Computed values

1. HgNiF6 (R-3): r²SCAN+rVV10 density ρ 6.38 g cm⁻³, formation energy ΔEcp relative to the most competing phases -81 meV/atom, E_coh 3.10 eV per atom